Relaxed structures from a DFT study of an As dangling bond (backed by two Ga and one As) near the interface of Al2O3 on As-terminated GaAs(001)

They can include metastable forms and reference structures, such as a clean host or a free molecule. Learned potentials proposed many of the starting structures, and made any amorphous part.

A reaction's end (Al56As56ClGa48H4O78, net moment 1 μB), relaxed in HSE06 under constraints:
243
Lattice="11.3358 0 0 0 11.3358 0 -0.0883 -0.3394 31.3893" pbc="T T T"
As 9.624 3.468 0.038
As 3.625 3.511 0.274
As 1.107 6.505 0.259
As 7.565 7.346 0.292
As 0.87 0.406 0.38
H 0.048 5.456 0.551
As 10.345 10.04 0.556
As 4.87 10.167 0.741
As 6.572 0.59 0.91
Ga 8.601 5.308 1.375
Ga 11.183 2.547 1.611
Ga 5.4 2.694 1.738
Ga 2.724 5.287 1.679
Ga 0.055 8.083 1.788
Ga 5.919 8.195 1.868
Ga 2.77 11.037 1.875
Ga 8.593 10.959 2.071
As 7.096 3.997 2.975
As 4.258 6.757 3.027
As 1.338 3.873 3.141
As 9.86 6.7 3.102
As 1.46 9.498 3.23
As 4.146 1.185 3.265
As 9.961 1.185 3.277
As 7.162 9.559 3.439
Ga 5.676 5.35 4.474
Ga 11.295 5.323 4.542
Ga 8.436 2.603 4.551
Ga 2.898 8.095 4.596
Ga 0.029 10.994 4.609
Ga 5.628 11.065 4.642
Ga 2.738 2.567 4.665
Ga 8.573 8.066 4.698
As 7.078 1.15 5.999
As 4.254 3.979 5.972
As 9.879 3.954 6.007
As 1.424 6.711 5.977
As 7.052 6.706 6.023
As 4.24 9.589 6.014
As 9.963 9.573 6.029
As 1.399 1.08 6.056
Ga 11.298 2.514 7.421
Ga 5.653 2.559 7.404
Ga 2.842 5.35 7.431
Ga 0.052 8.159 7.412
Ga 5.674 8.188 7.419
Ga 8.512 11.026 7.394
Ga 8.485 5.337 7.454
Ga 2.837 11.006 7.453
As 4.267 1.121 8.824
As 9.907 1.096 8.845
As 1.411 3.921 8.828
As 4.245 6.793 8.841
As 9.942 6.767 8.819
As 7.103 9.609 8.819
As 7.067 3.931 8.857
As 1.419 9.582 8.851
Ga 5.678 5.393 10.247
Ga 8.538 8.193 10.228
Ga 5.703 11.055 10.233
Ga 2.842 2.521 10.252
Ga 8.492 2.515 10.26
Ga -0.003 5.34 10.251
Ga 2.823 8.184 10.278
Ga -0.003 11.003 10.254
As 1.426 1.083 11.648
As 4.26 3.986 11.64
As 4.256 9.649 11.616
As 7.122 1.099 11.698
As 9.879 3.961 11.669
As 1.407 6.741 11.687
As 7.147 6.775 11.657
As 9.914 9.594 11.687
Ga -0.033 2.504 13.003
Ga 5.728 2.617 13.028
Ga 5.713 8.248 12.958
Ga 2.847 5.353 13.119
Ga 11.293 8.132 13.093
Ga 2.874 11.042 13.091
Ga 8.539 11.013 13.149
Ga 8.5 5.361 13.179
As 4.287 1.265 14.396
As 1.376 3.87 14.427
As 4.388 6.83 14.398
As 1.453 9.518 14.426
As 9.979 1.121 14.515
As 6.981 9.642 14.502
As 7.092 3.926 14.612
As 9.902 6.779 14.639
Ga 5.707 -0.056 15.848
Ga 2.993 8.221 15.847
Ga 0.205 11.07 15.828
Ga 2.809 2.527 15.915
Ga 8.292 8.187 15.946
Ga 8.596 2.517 16.028
Ga -0.042 5.165 15.971
Ga 5.545 5.329 15.959
As 2.105 6.115 16.977
H 10.654 8.481 17.13
As 9.824 9.733 17.07
As 3.846 10.298 17.082
As 1.95 0.664 17.332
As 3.752 4.365 17.337
As 7.158 1.07 17.469
As 10.178 3.64 17.483
As 7.043 6.669 17.519
H 6.139 2.184 17.706
Cl 1.358 8.903 18.118
Al 8.713 5.19 18.612
Al 9.986 9.83 19.481
Al 4.222 10.268 19.496
Al 6.343 7.389 19.742
O 9.699 6.086 19.755
O 5.01 8.702 20.004
O 5.35 0.284 20.098
O 8.179 4.283 20.146
O 10.731 8.336 20.093
O 8.36 10.139 20.106
O 2.709 1.959 20.313
O 2.212 7.385 20.338
Al 1.154 9.032 20.283
O 2.634 10.394 20.29
Al 7.236 0.097 20.398
O 0.029 10.66 20.408
Al 1.482 0.532 20.515
O 5.457 3.218 20.452
O 5.104 6.229 20.48
O 8.227 1.566 20.599
Al 4.426 1.759 20.611
O 0.248 1.93 20.658
O 0.333 4.595 20.677
Al 3.909 7.52 20.734
Al 7.227 3.04 20.839
O 7.677 7.741 20.833
O 2.824 4.622 20.864
Al 1.534 5.851 20.88
Al 1.514 3.228 20.994
Al 9.863 4.729 20.966
Al 9.513 7.388 20.992
Al 4.574 4.667 21.171
Al 9.972 1.623 21.324
Al 7.814 9.185 21.954
O 9.662 3.232 22.092
O 1.038 9.038 22.111
O 9.678 6.011 22.227
O 9.527 8.875 22.249
O 7.181 10.874 22.177
O 1.748 0.608 22.359
O 4.394 1.649 22.377
Al 10.901 10.065 22.386
O 10.117 0.356 22.522
O 3.752 7.701 22.47
O 6.988 2.874 22.615
O 1.29 6.338 22.583
O 1.456 3.423 22.946
O 4.838 4.491 22.886
Al 2.037 7.915 22.989
Al 3.384 0.358 23.064
O 4.123 10.213 23.069
O 6.643 8.485 23.228
Al 4.903 8.766 23.332
Al 8.544 3.026 23.443
Al 5.428 2.582 23.472
Al 1.342 1.787 23.635
Al 7.5 0.198 23.806
Al 1.288 5.034 23.767
Al 9.506 5.89 23.954
O 11.181 10.279 24.197
O 8.63 1.515 24.256
O 6.003 0.915 24.404
O 8.462 4.463 24.402
Al 10.04 0.366 24.545
O 2.746 1.121 24.542
O 8.721 7.347 24.506
Al 4.585 5.023 24.622
O 2.752 5.55 24.632
O 8.638 10.389 24.604
O -0.049 1.758 24.651
O 11.07 5.327 24.701
O 2.038 8.455 24.663
Al 6.714 7.629 24.874
O 4.943 3.292 24.979
O 4.903 8.197 24.996
O 6.265 5.898 25.054
Al 9.102 8.855 25.358
Al 0.76 9.476 25.404
Al 3.45 8.983 25.824
Al 7.475 4.853 25.865
Al 5.592 0.339 26.033
O 4.236 10.565 26.008
Al 2.845 0.51 26.217
O 7.557 8.499 26.292
O 10.714 8.714 26.309
Al -0.037 1.94 26.43
Al 2.726 5.998 26.41
O 1.9 10.304 26.394
O 10.291 0.473 26.535
O 4.146 5.012 26.52
Al 10.806 5.085 26.535
O 8.967 5.573 26.628
O 1.691 1.829 26.848
Al 4.721 3.357 26.751
O 4.447 1.492 26.864
O 6.975 0.042 26.954
O 10.605 3.426 27.008
O 6.538 3.8 26.991
O 1.131 5.574 26.986
O 3.134 7.658 26.982
Al 7.705 8.378 28.012
Al 11.104 8.656 28.124
Al 10.318 0.277 28.302
O 3.754 3.128 28.44
Al 8.814 5.623 28.402
O 7.41 6.712 28.499
Al 1.716 2.328 28.586
O 10.539 5.485 28.65
O 9.396 8.577 28.641
Al 6.932 0.108 28.666
O 11.199 1.732 28.749
O 1.026 7.593 28.701
O 0.189 10.308 28.682
Al 4.44 1.374 28.764
Al 6.793 3.549 28.761
Al 2.944 7.686 28.773
O 8.457 4.003 28.909
Al 1.039 5.712 28.912
O 5.133 -0.261 29.012
O 6.224 1.907 29.018
O 8.791 -0.021 29.139
O 2.659 0.864 29.086
Al 10.545 3.503 29.069
O 2.901 5.877 29.084
O 1.059 3.866 29.158
O 7.095 9.509 29.239
O 4.826 7.768 29.307
O 5.653 4.846 29.426
O 2.933 9.404 29.394
Al 3.895 4.471 29.638
Al 1.744 10.722 29.567
Al 4.749 9.524 29.745
Al 6.098 6.557 29.75
Al 8.782 9.692 29.984
H 6.855 0.423 30.845

A reaction's end (Al56As56ClGa48H4O78, net moment 1 μB), relaxed in HSE06:
243
Lattice="11.3358 0 0 0 11.3358 0 -0.0883 -0.3394 31.3893" pbc="T T T"
As 9.624 3.469 0.041
As 3.627 3.51 0.27
As 1.11 6.503 0.259
As 7.565 7.344 0.29
As 0.871 0.402 0.38
H 0.051 5.454 0.549
As 10.344 10.036 0.552
As 4.873 10.162 0.74
As 6.575 0.586 0.91
Ga 8.601 5.307 1.378
Ga 11.186 2.543 1.611
Ga 5.403 2.691 1.736
Ga 2.727 5.283 1.68
Ga 0.058 8.08 1.789
Ga 5.923 8.19 1.869
Ga 2.774 11.033 1.876
Ga 8.597 10.954 2.072
As 7.101 3.99 2.979
As 4.264 6.751 3.03
As 1.343 3.866 3.143
As 9.865 6.695 3.105
As 1.465 9.493 3.232
As 4.152 1.179 3.266
As 9.967 1.179 3.278
As 7.168 9.553 3.441
Ga 5.683 5.343 4.478
Ga 11.302 5.316 4.545
Ga 8.443 2.595 4.556
Ga 2.903 8.089 4.6
Ga 0.035 10.989 4.613
Ga 5.635 11.059 4.646
Ga 2.746 2.561 4.668
Ga 8.582 8.061 4.703
As 7.088 1.14 6.005
As 9.889 3.945 6.012
As 4.265 3.969 5.979
As 1.434 6.701 5.982
As 7.062 6.698 6.027
As 4.25 9.579 6.019
As 9.975 9.566 6.036
As 1.41 1.071 6.06
Ga 5.666 2.548 7.412
Ga 11.31 2.505 7.426
Ga 2.855 5.341 7.438
Ga 0.065 8.15 7.42
Ga 5.686 8.178 7.425
Ga 8.522 11.017 7.403
Ga 8.496 5.328 7.46
Ga 2.848 10.997 7.459
As 4.281 1.108 8.833
As 1.425 3.91 8.835
As 9.95 6.761 8.826
As 7.114 9.597 8.83
As 9.923 1.085 8.853
As 7.083 3.92 8.867
As 4.265 6.777 8.85
As 1.442 9.564 8.86
Ga 0.013 5.337 10.25
Ga 8.544 8.179 10.244
Ga 5.716 11.042 10.247
Ga 2.858 2.509 10.261
Ga 8.511 2.506 10.27
Ga 5.697 5.378 10.264
Ga 2.857 8.173 10.293
Ga 0.011 10.98 10.254
As 1.445 1.053 11.642
As 7.141 1.084 11.706
As 4.279 3.969 11.656
As 9.897 3.965 11.673
As 1.431 6.731 11.688
As 7.158 6.762 11.685
As 4.294 9.626 11.65
As 9.925 9.581 11.697
Ga -0.014 2.485 12.973
Ga 5.752 2.598 13.043
Ga 5.751 8.235 13.024
Ga 2.862 5.341 13.127
Ga -0.017 8.122 13.09
Ga 2.889 11.019 13.1
Ga 8.522 5.357 13.202
Ga 8.548 10.997 13.165
As 4.327 1.214 14.403
As 1.41 3.812 14.401
As 4.372 6.834 14.44
As 1.448 9.513 14.443
As 9.984 1.137 14.494
As 7.109 3.919 14.623
As 7.073 9.591 14.578
As 9.974 6.752 14.655
Ga 0.218 11.114 15.815
Ga 5.723 -0.123 15.871
Ga 2.874 2.512 15.898
Ga -0.007 5.084 15.929
Ga 2.95 8.21 15.902
Ga 8.6 2.497 16.044
Ga 5.562 5.322 15.96
Ga 8.488 8.184 16.052
As 2.108 6.033 16.971
As 9.733 10.022 17.095
As 3.804 10.277 17.102
As 1.952 0.681 17.328
As 3.817 4.3 17.354
As 7.142 1.054 17.487
As 10.183 3.63 17.492
As 7.069 6.683 17.517
H 6.108 2.17 17.702
Cl 1.015 8.885 17.988
H 1.747 6.254 18.413
Al 8.716 5.194 18.613
Al 9.949 9.851 19.479
Al 4.202 10.272 19.495
Al 6.336 7.392 19.734
O 9.695 6.091 19.76
O 4.999 8.715 19.999
O 5.314 0.29 20.099
O 8.177 4.284 20.143
O 10.681 8.356 20.105
O 8.317 10.124 20.124
Al 1.11 9.045 20.236
O 2.572 10.364 20.217
O 2.693 1.965 20.305
O 2.188 7.424 20.303
Al 7.211 0.107 20.392
O -0.004 10.677 20.4
Al 1.456 0.538 20.498
O 5.448 3.23 20.45
O 5.081 6.243 20.463
O 8.213 1.569 20.597
Al 4.41 1.778 20.605
O 0.234 1.941 20.656
O 0.323 4.606 20.675
Al 3.89 7.538 20.72
Al 7.218 3.048 20.836
O 2.811 4.644 20.848
O 7.655 7.733 20.842
Al 1.518 5.872 20.864
Al 1.502 3.24 20.986
Al 9.854 4.734 20.968
Al 9.484 7.391 21.001
Al 4.561 4.682 21.162
Al 9.957 1.628 21.319
Al 7.794 9.202 21.938
O 9.653 3.237 22.092
O 1.016 9.048 22.082
O 9.664 6.014 22.23
O 7.157 10.891 22.176
O 1.747 0.61 22.34
O 9.5 8.88 22.263
O 4.38 1.669 22.372
Al 10.878 10.065 22.375
O 10.102 0.362 22.518
O 3.729 7.712 22.454
O 6.978 2.888 22.612
O 1.282 6.354 22.567
O 1.448 3.432 22.935
O 4.824 4.507 22.878
Al 2.016 7.939 22.972
O 4.11 10.223 23.026
Al 3.38 0.372 23.059
O 6.626 8.498 23.221
Al 4.886 8.775 23.317
Al 8.533 3.034 23.442
Al 5.418 2.596 23.466
Al 1.33 1.79 23.616
Al 7.485 0.207 23.803
Al 1.278 5.046 23.753
Al 9.493 5.897 23.956
O 11.169 10.285 24.187
O 8.617 1.524 24.253
O 5.987 0.926 24.398
O 8.451 4.47 24.403
Al 10.027 0.372 24.533
O 2.73 1.127 24.532
O 8.704 7.353 24.505
O -0.06 1.764 24.635
Al 4.572 5.035 24.616
O 2.738 5.559 24.625
O 2.022 8.47 24.648
O 8.624 10.4 24.602
O 11.062 5.337 24.694
Al 6.699 7.64 24.864
O 4.931 3.304 24.972
O 4.882 8.205 24.981
O 6.253 5.908 25.05
Al 9.086 8.864 25.35
Al 0.746 9.487 25.397
Al 3.434 8.99 25.816
Al 7.463 4.865 25.863
Al 5.579 0.347 26.026
O 4.222 10.573 25.989
Al 2.833 0.518 26.208
O 7.541 8.509 26.287
O 10.702 8.722 26.302
Al -0.047 1.948 26.413
Al 2.713 6.005 26.403
O 1.889 10.309 26.388
O 10.285 0.481 26.528
O 4.134 5.021 26.513
Al 10.797 5.089 26.528
O 8.961 5.58 26.626
Al 4.71 3.366 26.747
O 1.678 1.835 26.841
O 6.961 0.047 26.948
O 4.433 1.498 26.857
O 10.598 3.43 27
O 6.528 3.809 26.987
O 1.119 5.581 26.982
O 3.121 7.666 26.974
Al 7.695 8.384 28.006
Al 11.095 8.662 28.117
Al 10.311 0.284 28.294
O 3.754 3.136 28.433
Al 8.806 5.627 28.401
O 7.403 6.718 28.496
Al 1.695 2.328 28.581
O 9.387 8.583 28.634
Al 6.922 0.114 28.66
O 10.53 5.487 28.652
O 1.017 7.599 28.697
O 0.182 10.314 28.676
Al 4.43 1.382 28.758
O 11.188 1.738 28.752
Al 6.784 3.554 28.756
Al 2.936 7.692 28.767
O 8.449 4.006 28.907
Al 1.031 5.716 28.908
O 5.123 -0.255 29.009
O 6.217 1.911 29.011
O 8.783 -0.016 29.131
O 2.648 0.871 29.079
Al 10.536 3.51 29.071
O 2.893 5.882 29.078
O 1.052 3.87 29.154
O 7.086 9.515 29.234
O 4.82 7.772 29.303
O 5.646 4.851 29.423
O 2.927 9.409 29.39
Al 3.888 4.476 29.634
Al 1.737 10.726 29.563
Al 6.092 6.562 29.749
Al 4.744 9.528 29.742
Al 8.776 9.699 29.977
H 6.864 0.415 30.844
